{"compound": "4H-carborundum", "space_group": "#186", "system": "Mo in an interstitial position, 4H polytype, neutral, averaged over directions", "method": "r2SCAN + T-matrix and Boltzmann transport", "remark": "this method missed its lab check; rough, as it's largely extrapolated to long waves", "lattice thermal conductivity at 300 K (1e21 defects/cm³) [W/(m K)]": 51.2}